First-principles data

Q: What does optB88-vdW give for trigonal PtSb₂(101̄0) surface (space group P3̄m1) (3.5 Å thick film)?
A: The E_vac − EF is 4.9 eV.

Q: What does r2SCAN meta-GGA give for oP10-FeB₄(010) surface (7.9 Å thick film) (remark: doubtful)?
A: The E_vac − EF is 5.7 eV.

Q: What does r2SCAN meta-GGA give for orthorhombic MoFe₂B₄(001) surface (space group Immm) (18.8 Å thick film) (remark: doubtful)?
A: The E_vac − EF is 4.4 eV.

Q: What does PBEsol+D3 give for the (110) surface of PbGe (space group F-43m) (11.4 Å film)?
A: The E_vac − EF is 4.4 eV.

Q: What does GGA-PBEsol give for a nanosheet of Hf₄SeS₃Te₄?
A: The E_vac − EF is 4.7 eV.

Q: What does PBE+D3 give for β-LiPb(110) surface (space group Pm3̄m) (14.9 Å thick film)?
A: The E_vac − EF is 3.6 eV.

Task: estimate the GGA-PBEsol result for chlorine incorporated on the selenium sublattice (Cl_Se) in a sheet of MoSSe (x_Cl = 25%) (remark: doubtful).
Answer: E_vac − EF 4.0 eV

Task: estimate the r²SCAN+rVV10 result for Bi substituting for Ti in a sheet of TiSe2 (14.3% Bi).
Answer: E_vac − EF 5.8 eV